{"compound": "Y2ScIrGa3Ge2", "space_group": "Amm2", "method": "DFT-r2SCAN", "a [angstrom]": 4.155, "length of lattice vector b [angstrom]": 11.79, "lattice constant c [angstrom]": 6.927, "density ρ [g/cc]": 7.528, "average nearest-neighbor distance ⟨dNN⟩ [angstrom]": 2.696, "mean separation ⟨d⟩ between germanium and its 9 closest neighbors [angstrom]": 2.858}
{"compound": "CdZn4S2Te3", "space_group": "Cm", "system": "(010) surface, 6.2 Å film", "method": "HISS", "electron affinity [eV]": 3.27}
{"compound": "Ni4AuGa3", "space_group": "P4/mmm", "system": "Au_Ni⁰ center, supercell size: 32 atoms, reference: pure elements", "method": "DFT-PBEsol", "defect formation enthalpy ΔHf [eV]": 1.07}
{"compound": "YNi2B2C (100) surface", "space_group": "I4/mmm", "system": "slab thickness = 5.3 Å", "method": "DFT-PBEsol", "electron work function [eV]": 4.13}
{"compound": "Ga7AlSiAs7", "space_group": "P1", "system": "dopants close together", "method": "PBEsol+D3(BJ)", "remark": "doubtful: it includes the strain energy of another functional's geometry", "defect–defect interaction energy (negative if attractive) [eV]": -0.003}
{"compound": "NbPt5Pd2", "space_group": "I4/mmm", "system": "Mo_Nb center, substituted fraction x = 1/5", "method": "DFT-HSE06", "energy of substitution [eV]": 2.34}
{"compound": "GaAlPAs", "space_group": "P3m1", "system": "Ge_P center, substituted fraction x = 1/9", "method": "DFT-r2SCAN", "remark": "doubtful", "total spin moment per cell [μ_B]": 0.236, "highest spin moment of any atom [μ_B]": 0.030}
{"compound": "Ti2SiAs3", "space_group": "P-4m2", "system": "Hf substituting for Ti, 1 in 8", "method": "DFT-r2SCAN", "DOS within ~0.4 eV of EF [states/eV per atom]": 0.311}
{"compound": "Pd2Te3", "space_group": "R-3", "method": "DFT-r2SCAN", "DOS within ~0.4 eV of EF [states/eV per atom]": 0.491}
{"compound": "FeF3", "space_group": "I41/amd", "system": "Co_Fe center, substituted fraction x = 1/8", "method": "r²SCAN+rVV10", "total spin moment per cell [μ_B]": 1, "highest spin moment of any atom [μ_B]": 4.151}
{"compound": "Ta5Pd", "space_group": "P4/mmm", "system": "(101) surface, 12.4 Å film", "method": "DFT-HSE06", "theoretical energy band gap [eV]": 0.00}
{"compound": "Ga3AlP2Sb2", "space_group": "Pm", "system": "V_Ga⁰ center (site 1 of 3), supercell size: 32 atoms, reference: pure elements", "method": "DFT-HSE06", "remark": "doubtful: it includes the strain energy of another functional's geometry", "defect formation enthalpy ΔHf [eV]": 2.66}